formula, symmetry, case, method, remark, result
Co3Pt3Cu, "Cm, monoclinic", -, r2SCAN, -, density of electronic states g(E) within roughly 0.2 eV on either side of the Fermi level 0.728 states/eV per atom; spin polarisation in the vicinity of the Fermi level -59.01 %; maximum site-projected spin moment 2.141 μ_B
Fr2CuCl5, "P4/mmm, tetragonal", (001)-plane biaxial strain: +0.75%, r2SCAN, -, density of electronic states g(E) within roughly 0.2 eV on either side of the Fermi level 0.378 states/eV per atom; spin polarisation in the vicinity of the Fermi level 62.58 %; strain energy Es 0.003 meV per atom; average in-plane stress (tensile positive) 0.127 GPa
L21 ZrCo2Al, -, lattice parameters set to ZrCo2Ga values, r2SCAN, -, density of electronic states g(E) within roughly 0.2 eV on either side of the Fermi level 0.326 states/eV per atom; average vF 4.428 10⁵ m/s; spin polarisation in the vicinity of the Fermi level 95.47 %; Voigt–Reuss–Hill shear modulus 94.54 GPa; isotropic Young's modulus in the Voigt–Reuss–Hill (VRH) scheme 240.2 GPa; elastic tensor component C11 287.3 GPa
KSmTe2, "R-3m, rhombohedral", -, PBEsol, -, density of electronic states g(E) within roughly 0.2 eV on either side of the Fermi level 2.475 states/eV per atom; average vF 0.581 10⁵ m/s; spin polarisation in the vicinity of the Fermi level 95.42 %; maximum site-projected spin moment 5.282 μ_B
Nb5Pd, "Cmmm, orthorhombic", -, r2SCAN, -, density of electronic states g(E) within roughly 0.2 eV on either side of the Fermi level 0.808 states/eV per atom
ordered Sn0.75Si0.25, "I-42d, tetragonal", -, r2SCAN, "doubtful: the k-mesh, or the interpolation on it, may be too coarse", density of electronic states g(E) within roughly 0.2 eV on either side of the Fermi level 0.477 states/eV per atom
BaTlO3, "Pm-3m, cubic", -, PBEsol, -, density of electronic states g(E) within roughly 0.2 eV on either side of the Fermi level 0.387 states/eV per atom; Voigt–Reuss–Hill shear modulus 52.00 GPa; isotropic Young's modulus in the Voigt–Reuss–Hill (VRH) scheme 134.2 GPa; elastic tensor component C11 200.2 GPa; elastic tensor component C12 59.60 GPa; elastic tensor component C44 42.42 GPa
MnFe3PtNi3, "Cm, monoclinic", -, r2SCAN, not the ground state, density of electronic states g(E) within roughly 0.2 eV on either side of the Fermi level 0.876 states/eV per atom; spin polarisation in the vicinity of the Fermi level -66.22 %; maximum site-projected spin moment 3.709 μ_B
HfFeAl5, P4/mmm, -, HSE06, "doubtful: the average over energy may be far from the value at the Fermi level itself, and can even change the other way", density of electronic states g(E) within roughly 0.2 eV on either side of the Fermi level 0.281 states/eV per atom
Ta2Se3, "P21/m, monoclinic", (001)-plane biaxial strain: +1.5%, PBEsol, -, density of electronic states g(E) within roughly 0.2 eV on either side of the Fermi level 0.387 states/eV per atom; strain energy Es 4.030 meV per atom; average in-plane stress (tensile positive) 2.207 GPa
TaMo2S4, "C2/m, monoclinic", -, PBEsol+SOC, -, density of electronic states g(E) within roughly 0.2 eV on either side of the Fermi level 0.375 states/eV per atom
GaB4AsSb4, "Cm, monoclinic", "biaxially strained by -3.6% in the (001) plane, cell otherwise fixed", r2SCAN, -, density of electronic states g(E) within roughly 0.2 eV on either side of the Fermi level 0.057 states/eV per atom; strain energy Es 38.97 meV per atom; average in-plane stress (tensile positive) -9.599 GPa